Computed values

## Ba2Mg12Au7 (P-6, hexagonal)
r2SCAN meta-GGA results
formation energy: -0.55 eV/atom

## ThPdIn (P-62m, hexagonal)
r2SCAN meta-GGA results
nearest neighbours (Pd–In): 2.81 Å
nearest neighbours (Th–Pd): 3.11 Å

## Gd3Al4CmO12 (Pm, monoclinic)
r2SCAN meta-GGA results
electron density of states mass: 32 m_e
effective density of conduction states at 300 K: 4.5e+21 per cm³
distance to the next conduction band of its spin: 0.00 eV
distance to the conduction bottom of the other spin: 0.05 eV
hole mass: 5.6 m_e
hole density of states mass: 5.5 m_e

## BaPtAs2 (Cm, monoclinic)
r²SCAN+rVV10 results
interband ε2 (0.5 eV): 0.00
interband ε2 (0.75 eV): 0.05
interband ε2 (1 eV): 7.6
interband ε2 (1.25 eV): 13
interband ε2 (1.5 eV): 18
interband ε2 (2 eV): 16

## La2Ir2In3 (C2/m, monoclinic), 193Ir Mössbauer spectrum
r2SCAN meta-GGA results
isomer shift against Ir metal (Ir): 0.59 mm/s

## Ti4Nb5In2 (C2/m)
r2SCAN meta-GGA results
volume: 18.2 Å³/atom

## KVHSe2O7 (P21/m, monoclinic)
r²SCAN+U results
nearest neighbours (H–O): 1.20 Å
nearest neighbours (V–O): 1.62 Å
nearest neighbours (Se–O): 1.71 Å
nearest neighbours (K–O): 2.77 Å

## BiMgF6 (R-3, rhombohedral)
r2SCAN meta-GGA results
elastic constant (C15): -5.3 GPa

## HfPtAg (P4/nmm, tetragonal)
r2SCAN meta-GGA results
elastic constant (C11): 208 GPa
elastic constant (C12): 150 GPa
elastic constant (C13): 98.0 GPa
elastic constant (C33): 268 GPa
elastic constant (C44): 61.2 GPa
elastic constant (C66): 120 GPa

## La2Ru2Ga (C2/c, monoclinic)
r2SCAN meta-GGA results
mean Bader charge (La): 1.20 e
mean Bader charge (Ru): -1.12 e
mean Bader charge (Ga): -0.16 e

## Ir3Pd (I4/mmm, tetragonal)
r2SCAN meta-GGA results
resistivity times mean free path along worst axis: 8.85 ×10⁻¹⁶ Ω m²

## SrTiO3 (R-3c, rhombohedral)
r2SCAN meta-GGA results
gap slope with pressure: 19.1 meV/GPa
computed gap slope with log volume: -3.56 eV
computed least direct gap slope with log volume: -3.56 eV
hydrostatic bulk modulus: 187 GPa
experiment: SrTiO3 (perovskite, Pm-3m): bulk modulus 178.7 GPa (isothermal)